DFT results

HfV3O8 (Immm); PBEsol (remark: doubtful: the cell and its end members may not have kept one structure); ΔE_mix vs. P42/mnm VO2 and P42/mnm HfO2 60.85 meV per atom